DFT results

| compound | symmetry | case | theory | result |
|---|---|---|---|---|
| monoclinic Sn4GeS3Te2 | Cm | ε_[010] = +1.5%, uniaxial | PBEsol | unit-cell parameter a 7.178 Å; b lattice parameter 4.221 Å; unit-cell edge length c 17.14 Å; mass per unit volume 5.811 g/cm3; mean nearest-neighbor separation 2.849 Å; minimum distance from Te to its nearest neighbors 2.877 Å |
| tetragonal Ba2ZrTiO6 | P4/mmm | biaxial ε_∥ = +1%, (100) plane | PBE | E_strain 2.531 meV/atom; avg. in-plane stress (+ = tension) 3.075 GPa |